{"formula": "HfO2 on In2O3 (both amorphous)", "case": "In atom (bonded to 6 O at 2.11 to 2.32 Å; 4.3 Å from the defect's centre; 2.1 Å into the amorphous In2O3 from the interface) at an In vacancy with added 3 H (charge +6; 3.0 Å into the amorphous In2O3 from the interface) in a stack", "xc": "HSE", "remark": "one small model of the interface; includes a wider rearrangement of the stack; an unsure alignment", "q_IAO(In) in the ground state [e]": 1.21}